Calculations on trigonal KLiRhF<sub>6</sub>(11-20) (P312) (t<sub>film</sub> = 7.8 Å) with HISS yield an electron affinity of 7.00 eV.
With HSE06, we obtain for tetragonal ordered Cd<sub>0.8</sub>Hg<sub>0.2</sub>O(001) (I4/m) (t<sub>film</sub> = 7.1 Å) (remark: doubtful) an electron affinity of 4.90 eV.
Calculations on monoclinic CuIrS<sub>2</sub>(100) (P2/m) (t<sub>film</sub> = 5.9 Å) with HSE06 yield an electron affinity of 3.10 eV.
Calculations on a neutral tellurium-on-selenium antisite defect (TeSe) (site 2 of 2) in a sheet of Mo<sub>4</sub>S<sub>5</sub>Se<sub>2</sub>Te (calculated in a cell of 36 atoms) with HISS (remark: doubtful) yield an electron affinity of 3.68 eV.
Calculations on cubic RbKNaSb(110) (F-43m) (t<sub>film</sub> = 11.5 Å) with HISS yield an electron affinity of 1.88 eV.
With LDA, we obtain for the (11-20) surface of rhombohedral KZn4P3 (R-3m) (6.0 Å thick) an electron affinity of 3.88 eV.
With HSE06, we obtain for the (010) surface of Sc2Se3 (P21/m) (7.6 Å film) an electron affinity of 4.03 eV.
With r2SCAN, we obtain for orthorhombic BaAu<sub>2</sub>GeTe<sub>4</sub>(010) (I222) (t<sub>film</sub> = 4.0 Å) an electron affinity of 3.79 eV.
With HSE06, we obtain for the (11-20) surface of SrCaNF (R3m) (9.0 Å film) an electron affinity of 1.54 eV.
With SG4, we obtain for rhombohedral BeZn<sub>3</sub>S<sub>2</sub>Se<sub>2</sub>(11-20) (R3m) (t<sub>film</sub> = 9.5 Å) an electron affinity of 3.43 eV.
With r2SCAN, we obtain for the (010) surface of AgSbTe2 (C2/m) (8.6 Å film) an electron affinity of 4.09 eV.
Calculations on the (010) surface of BiAsS3 (Pnma) (7.5 Å film) with HISS yield an electron affinity of 3.88 eV.